Relaxed structures from a DFT study of Si on P's site at the In core of the Lomer edge dislocation in InP (F-43m)

They can include metastable forms and reference structures, such as a clean host or a free molecule. Learned potentials proposed many of the starting structures, and made any amorphous part.

The defect in the dipole's cell (In280P279Si, charge +2, net moment 1 μB), relaxed in r2SCAN:
560
Lattice="20.6708 -20.9767 -2.0937 20.6722 20.9767 2.0832 0 0 16.707" pbc="T T T"
In 20.713 -18.759 -0.009
P 22.866 -17.251 -0.009
P 18.735 -17.211 -0.006
In 21.269 -12.772 -0.008
In 25.393 -12.785 -0.004
In 17.221 -12.66 -0.003
In 13.138 -12.462 -0.003
P 27.555 -11.333 -0.003
P 19.284 -11.2 -0.005
P 23.342 -11.246 0
P 11.024 -11.11 -0.002
P 15.24 -11.114 -0.001
In 8.93 -6.967 0
In 13.118 -6.97 -0.001
In 17.202 -6.84 -0.001
In 21.208 -6.74 -0.005
In 25.361 -6.732 -0.007
In 29.585 -6.642 -0.008
In 33.807 -6.639 -0.008
P 11.026 -5.613 -0.003
P 6.939 -5.448 0.011
P 15.105 -5.443 0.011
P 19.124 -5.223 -0.002
P 23.236 -5.219 -0.005
P 27.414 -5.168 -0.007
P 35.975 -5.167 -0.008
P 31.695 -5.052 -0.008
In 9.651 -1.163 0.033
In 12.377 -1.139 0.026
In 1.56 -0.764 0.008
In 5.694 -0.821 0.008
In 16.335 -0.828 0.004
In 20.485 -0.759 -0.003
In 24.69 -0.733 -0.006
In 38.703 -0.73 -0.01
In 28.97 -0.646 -0.007
In 34.423 -0.646 -0.009
P 9.105 -2.642 2.044
P 12.942 -2.618 2.038
P 20.241 -20.203 2.082
In 23.132 -15.777 2.078
In 19.014 -15.748 2.082
P 25.284 -14.3 2.083
P 21.115 -14.245 2.082
P 17.124 -14.09 2.084
In 19.304 -9.757 2.084
In 27.551 -9.784 2.081
In 11.024 -9.717 2.087
In 15.235 -9.719 2.087
In 23.365 -9.75 2.086
P 8.918 -8.352 2.091
P 13.131 -8.353 2.09
P 17.27 -8.255 2.087
P 21.31 -8.211 2.086
P 25.45 -8.245 2.083
P 29.622 -8.191 2.083
In 11.03 -4.216 2.076
In 7.028 -4.025 2.097
In 15.01 -4.018 2.096
In 18.906 -3.762 2.085
In 23.019 -3.735 2.083
In 27.264 -3.657 2.081
In 36.129 -3.655 2.079
In 31.697 -3.503 2.08
P 5.253 -2.274 2.091
P 16.786 -2.265 2.09
P 20.877 -2.212 2.085
P 25.044 -2.201 2.083
P 38.344 -2.201 2.079
P 29.364 -2.112 2.081
P 34.026 -2.111 2.08
In 8.494 2.035 2.072
In 13.502 2.05 2.081
In 4.219 2.195 2.075
In 17.823 2.201 2.082
In 22.008 2.219 2.083
In 26.103 2.249 2.082
In 37.29 2.25 2.078
In 29.918 2.756 2.081
In 33.472 2.755 2.08
P 11.014 3.237 2.079
P 6.463 3.63 2.107
P 15.567 3.617 2.088
P 19.85 3.724 2.084
P 23.984 3.766 2.083
P 27.81 4.068 2.081
P 35.58 4.067 2.08
P 31.695 4.469 2.08
In 8.956 8.042 2.087
In 13.1 8.038 2.086
In 17.315 8.183 2.085
In 21.451 8.206 2.084
In 25.5 8.319 2.083
In 29.583 8.515 2.082
P 11.031 9.635 2.092
P 15.165 9.643 2.086
P 19.369 9.716 2.084
P 23.435 9.776 2.082
P 27.481 9.864 2.084
In 25.512 14.136 2.084
In 17.358 14.247 2.085
In 21.507 14.235 2.084
P 23.59 15.75 2.085
P 19.48 15.755 2.084
In 20.711 -18.759 4.172
P 22.865 -17.25 4.171
P 18.735 -17.21 4.171
In 21.27 -12.772 4.171
In 25.4 -12.794 4.171
In 17.223 -12.662 4.172
In 13.138 -12.464 4.173
P 23.348 -11.254 4.171
P 27.553 -11.333 4.17
P 19.285 -11.201 4.172
P 11.024 -11.114 4.173
P 15.241 -11.118 4.172
In 8.94 -6.951 4.175
In 13.11 -6.955 4.175
In 17.199 -6.836 4.174
In 21.204 -6.735 4.172
In 25.36 -6.728 4.17
In 29.585 -6.638 4.169
In 33.809 -6.635 4.169
P 11.027 -5.582 4.177
P 6.938 -5.447 4.176
P 15.104 -5.439 4.174
P 19.121 -5.22 4.173
P 23.234 -5.217 4.171
P 27.414 -5.165 4.17
P 35.977 -5.165 4.168
P 31.695 -5.05 4.169
In 9.522 -1.366 4.171
In 12.505 -1.358 4.173
In 1.572 -0.764 4.176
In 5.717 -0.833 4.175
In 16.312 -0.824 4.173
In 20.47 -0.76 4.172
In 24.684 -0.732 4.171
In 38.709 -0.731 4.167
In 28.969 -0.646 4.17
In 34.425 -0.645 4.168
P 7.99 0.61 4.175
P 14.041 0.621 4.172
P 3.761 0.752 4.173
P 18.274 0.754 4.173
P 22.475 0.773 4.172
P 26.697 0.83 4.171
P 36.694 0.83 4.167
P 30.578 1.377 4.169
P 32.812 1.376 4.169
In 11.014 4.841 4.169
In 6.658 5.121 4.179
In 15.379 5.125 4.172
In 19.587 5.202 4.172
In 23.709 5.23 4.171
In 27.695 5.5 4.169
In 35.698 5.498 4.168
In 31.697 5.819 4.168
P 8.92 6.467 4.175
P 13.12 6.463 4.173
P 17.43 6.67 4.173
P 21.604 6.729 4.171
P 25.596 6.889 4.17
P 29.59 7.127 4.169
P 33.803 7.127 4.168
In 11.027 11.194 4.177
In 15.167 11.194 4.174
In 19.347 11.218 4.173
In 23.414 11.219 4.171
In 27.485 11.26 4.172
P 17.267 12.728 4.174
P 25.446 12.719 4.171
P 13.099 12.788 4.176
P 21.401 12.757 4.172
In 19.696 17.238 4.175
In 23.806 17.211 4.175
P 21.832 18.755 4.176
P 20.231 -20.202 6.261
In 23.131 -15.776 6.262
In 19.013 -15.748 6.261
P 25.287 -14.304 6.257
P 21.115 -14.245 6.26
P 17.124 -14.089 6.261
In 19.304 -9.758 6.261
In 27.551 -9.784 6.258
In 31.698 -9.783 6.254
In 11.024 -9.719 6.26
In 15.238 -9.722 6.259
In 23.364 -9.749 6.256
P 8.918 -8.355 6.257
P 13.133 -8.359 6.256
P 17.271 -8.255 6.26
P 21.31 -8.21 6.258
P 25.45 -8.245 6.257
P 29.622 -8.191 6.256
In 11.024 -4.209 6.275
In 7.029 -4.025 6.253
In 15.007 -4.018 6.252
In 18.904 -3.761 6.26
In 23.018 -3.735 6.26
In 27.263 -3.657 6.259
In 36.129 -3.655 6.257
In 31.697 -3.503 6.258
P 9.1 -2.629 6.307
P 12.94 -2.617 6.31
P 5.252 -2.275 6.259
P 16.783 -2.264 6.257
P 20.875 -2.212 6.26
P 25.043 -2.201 6.259
P 38.346 -2.201 6.255
P 29.364 -2.111 6.258
P 34.027 -2.111 6.257
In 8.514 2.037 6.264
In 13.506 2.047 6.262
In 4.215 2.194 6.266
In 17.822 2.202 6.262
In 22.008 2.219 6.26
In 26.102 2.25 6.259
In 37.29 2.25 6.256
In 29.919 2.757 6.257
In 33.472 2.756 6.257
P 11.016 3.239 6.266
P 6.467 3.617 6.258
P 15.566 3.618 6.258
P 19.849 3.725 6.26
P 23.984 3.766 6.259
P 27.81 4.069 6.258
P 35.58 4.068 6.256
P 31.695 4.469 6.257
In 8.946 8.034 6.262
In 13.096 8.034 6.261
In 17.312 8.181 6.262
In 21.449 8.204 6.259
In 25.499 8.317 6.258
In 29.583 8.513 6.257
P 11.023 9.628 6.262
P 15.161 9.641 6.262
P 19.366 9.715 6.261
P 23.433 9.773 6.258
P 27.48 9.861 6.257
In 25.515 14.136 6.259
In 17.357 14.246 6.262
In 21.507 14.232 6.26
P 23.589 15.745 6.26
P 19.479 15.753 6.262
P 18.734 -17.21 8.35
In 25.393 -12.784 8.342
In 17.221 -12.661 8.35
P 27.555 -11.333 8.343
P 19.284 -11.201 8.35
P 23.342 -11.246 8.34
P 15.241 -11.116 8.348
In 8.93 -6.971 8.348
In 13.121 -6.974 8.345
In 17.201 -6.839 8.347
In 21.208 -6.741 8.349
In 25.361 -6.732 8.348
In 29.584 -6.642 8.347
In 33.806 -6.639 8.345
P 11.028 -5.619 8.345
P 6.937 -5.454 8.334
P 15.104 -5.442 8.338
P 19.123 -5.223 8.347
P 23.235 -5.219 8.347
P 27.414 -5.168 8.346
P 35.975 -5.168 8.344
P 31.695 -5.052 8.346
In 9.649 -1.152 8.319
In 12.376 -1.14 8.322
In 5.692 -0.839 8.348
In 16.335 -0.829 8.345
In 20.483 -0.759 8.348
In 24.689 -0.732 8.348
In 38.703 -0.731 8.345
In 28.97 -0.646 8.347
In 34.423 -0.645 8.345
P 7.909 0.629 8.345
P 14.121 0.643 8.346
P 18.292 0.752 8.349
P 22.484 0.775 8.348
P 26.7 0.831 8.348
P 36.69 0.831 8.344
P 30.578 1.377 8.346
P 32.811 1.376 8.346
In 6.661 5.114 8.344
In 15.376 5.118 8.35
In 19.588 5.203 8.347
In 23.709 5.23 8.347
In 27.695 5.5 8.346
In 35.697 5.499 8.345
In 31.697 5.819 8.346
P 17.427 6.666 8.35
P 21.604 6.73 8.348
P 25.596 6.889 8.346
P 29.59 7.128 8.346
P 33.803 7.127 8.345
In 15.166 11.192 8.35
In 19.347 11.218 8.349
In 23.412 11.216 8.347
In 27.485 11.258 8.344
P 17.265 12.726 8.349
P 25.445 12.715 8.344
P 13.099 12.788 8.348
P 21.401 12.755 8.348
In 19.698 17.24 8.348
In 23.805 17.207 8.346
P 21.837 18.76 8.347
In 20.711 -18.759 8.351
P 22.864 -17.248 8.351
In 21.27 -12.773 8.352
In 13.138 -12.463 8.35
P 11.024 -11.111 8.35
In 1.559 -0.763 8.353
P 3.743 0.749 8.354
In 11.014 4.849 8.351
P 8.918 6.468 8.35
P 13.121 6.465 8.351
P 9.116 -2.677 10.328
P 12.925 -2.645 10.347
P 20.224 -20.203 10.438
In 23.139 -15.778 10.45
In 19.014 -15.747 10.44
P 25.282 -14.288 10.414
P 21.117 -14.249 10.438
P 17.124 -14.089 10.438
In 19.304 -9.757 10.438
In 23.369 -9.759 10.437
In 27.551 -9.792 10.437
In 11.024 -9.719 10.44
In 15.241 -9.725 10.438
P 8.914 -8.359 10.438
P 13.135 -8.361 10.436
P 17.27 -8.253 10.438
P 21.314 -8.215 10.437
P 25.452 -8.25 10.435
P 29.621 -8.195 10.434
In 11.03 -4.266 10.444
In 7.009 -4.053 10.422
In 15.023 -4.041 10.427
In 18.912 -3.767 10.436
In 23.022 -3.738 10.436
In 27.265 -3.659 10.435
In 36.127 -3.657 10.433
In 31.697 -3.504 10.434
P 5.252 -2.281 10.439
P 16.786 -2.271 10.434
P 20.88 -2.215 10.435
P 25.046 -2.202 10.436
P 38.342 -2.202 10.432
P 29.365 -2.112 10.435
P 34.025 -2.112 10.433
In 8.496 2.036 10.422
In 13.496 2.054 10.41
In 4.217 2.2 10.441
In 17.824 2.206 10.427
In 22.01 2.219 10.435
In 26.103 2.25 10.436
In 37.29 2.25 10.433
In 29.918 2.757 10.434
In 33.472 2.756 10.434
P 11.012 3.239 10.438
P 6.465 3.632 10.426
P 15.564 3.618 10.444
P 19.852 3.728 10.437
P 23.985 3.768 10.436
P 27.81 4.069 10.435
P 35.58 4.068 10.434
P 31.695 4.47 10.434
In 8.957 8.043 10.439
In 13.099 8.037 10.44
In 17.315 8.182 10.437
In 21.451 8.205 10.437
In 25.5 8.318 10.434
In 29.583 8.515 10.434
P 11.031 9.636 10.433
P 15.165 9.642 10.438
P 19.368 9.716 10.437
P 23.434 9.775 10.437
P 27.481 9.863 10.433
In 25.511 14.13 10.431
In 17.356 14.245 10.437
In 21.506 14.232 10.436
P 23.589 15.745 10.434
P 19.478 15.753 10.435
In 20.71 -18.754 12.527
P 22.864 -17.271 12.526
P 18.727 -17.212 12.526
In 21.271 -12.773 12.525
In 25.401 -12.812 12.525
In 17.223 -12.663 12.527
In 13.139 -12.463 12.527
P 23.352 -11.259 12.525
P 27.555 -11.342 12.523
P 19.285 -11.2 12.526
P 11.025 -11.113 12.528
P 15.242 -11.117 12.527
In 8.916 -6.974 12.528
In 13.13 -6.978 12.527
In 17.201 -6.836 12.526
In 21.209 -6.742 12.525
In 25.362 -6.734 12.524
In 29.585 -6.644 12.523
In 33.807 -6.64 12.522
P 11.026 -5.629 12.527
P 6.939 -5.438 12.529
P 15.104 -5.435 12.527
P 19.125 -5.224 12.526
P 23.237 -5.221 12.525
P 27.415 -5.169 12.523
P 35.975 -5.168 12.522
P 31.695 -5.053 12.522
In 9.072 -1.541 12.507
In 12.948 -1.512 12.532
In 1.548 -0.77 12.523
In 5.631 -0.821 12.53
In 16.403 -0.825 12.527
In 20.499 -0.766 12.526
In 24.693 -0.733 12.524
In 38.7 -0.731 12.521
In 28.971 -0.647 12.523
In 34.422 -0.646 12.522
P 7.95 0.636 12.54
P 14.1 0.665 12.531
P 3.702 0.765 12.534
P 18.32 0.776 12.526
P 22.491 0.777 12.525
P 26.702 0.831 12.524
P 36.687 0.83 12.521
P 30.578 1.378 12.522
P 32.81 1.376 12.522
In 11.02 4.848 12.536
In 6.664 5.122 12.54
In 15.383 5.13 12.528
In 19.591 5.203 12.526
In 23.711 5.231 12.525
In 27.696 5.501 12.523
In 35.697 5.499 12.522
In 31.697 5.82 12.522
P 8.932 6.48 12.51
P 13.128 6.467 12.527
P 17.435 6.672 12.526
P 21.607 6.731 12.525
P 25.597 6.89 12.523
P 29.59 7.129 12.523
P 33.803 7.128 12.522
In 11.026 11.188 12.529
In 15.167 11.193 12.527
In 19.347 11.218 12.526
In 23.414 11.22 12.525
In 27.48 11.254 12.522
P 17.267 12.727 12.526
P 25.447 12.721 12.524
P 13.098 12.785 12.527
P 21.401 12.757 12.525
In 19.692 17.235 12.523
In 23.8 17.206 12.522
P 21.828 18.753 12.519
P 20.228 -20.205 14.613
In 23.139 -15.778 14.601
In 19.013 -15.747 14.612
P 25.284 -14.292 14.633
P 21.116 -14.249 14.613
P 17.123 -14.089 14.616
In 19.304 -9.756 14.614
In 23.368 -9.758 14.611
In 27.552 -9.792 14.61
In 11.024 -9.718 14.615
In 15.241 -9.725 14.616
P 8.914 -8.358 14.618
P 13.135 -8.361 14.618
P 17.27 -8.252 14.615
P 21.314 -8.215 14.614
P 25.452 -8.25 14.612
P 29.621 -8.195 14.611
In 11.023 -4.258 14.604
In 7.013 -4.042 14.632
In 15.025 -4.043 14.629
In 18.912 -3.767 14.616
In 23.023 -3.738 14.613
In 27.265 -3.659 14.611
In 36.128 -3.656 14.61
In 31.697 -3.504 14.611
P 5.253 -2.274 14.624
P 16.787 -2.271 14.62
P 20.881 -2.215 14.616
P 25.046 -2.202 14.613
P 38.343 -2.202 14.609
P 29.365 -2.112 14.611
P 34.025 -2.112 14.61
In 4.263 2.208 14.629
In 17.836 2.207 14.626
In 22.015 2.219 14.615
In 26.105 2.249 14.613
In 37.286 2.249 14.609
In 29.918 2.757 14.611
In 33.47 2.756 14.611
P 11.065 3.234 14.625
Si 6.485 3.632 14.609
P 15.588 3.621 14.612
P 19.861 3.729 14.615
P 23.989 3.768 14.613
P 27.811 4.07 14.612
P 35.577 4.068 14.61
P 31.694 4.47 14.611
In 8.95 8.022 14.617
In 13.1 8.038 14.617
In 17.315 8.182 14.616
In 21.451 8.206 14.614
In 25.499 8.317 14.612
In 29.583 8.514 14.612
P 11.024 9.627 14.616
P 15.165 9.643 14.615
P 19.369 9.716 14.615
P 23.435 9.776 14.613
P 27.48 9.862 14.612
In 25.514 14.14 14.612
In 17.357 14.246 14.615
In 21.506 14.234 14.614
P 23.589 15.749 14.614
P 19.479 15.754 14.614
P 9.116 -2.657 14.702
P 12.928 -2.649 14.712
In 8.537 2.091 14.655
In 13.518 2.07 14.652
P 7.921 0.613 16.705
P 14.126 0.641 16.709
P 3.723 0.742 16.703
P 18.296 0.75 16.704
P 22.486 0.774 16.702
P 26.701 0.83 16.701
P 36.688 0.83 16.698
P 30.578 1.377 16.699
P 32.81 1.376 16.699
In 11.021 4.857 16.705
In 6.664 5.111 16.692
In 15.383 5.122 16.705
In 19.592 5.204 16.704
In 23.711 5.231 16.702
In 27.696 5.5 16.7
In 35.697 5.499 16.699
In 31.697 5.82 16.699
P 8.929 6.48 16.723
P 13.131 6.469 16.706
P 17.433 6.669 16.704
P 21.607 6.731 16.703
P 25.597 6.89 16.702
P 29.59 7.129 16.7
P 33.803 7.128 16.699
In 11.026 11.188 16.704
In 15.167 11.194 16.704
In 19.348 11.22 16.703
In 23.414 11.221 16.701
In 27.481 11.255 16.701
P 17.267 12.728 16.704
P 25.448 12.722 16.701
P 13.098 12.785 16.704
P 21.402 12.758 16.703
In 19.697 17.24 16.703
In 23.802 17.212 16.703
P 21.831 18.76 16.704
